Within PBEsol+D3(BJ), the (10-10) surface of 4H-SiC in P63mc (10.7 Å film, hydrogen-capped) is found to have an electron affinity of 2.50 eV.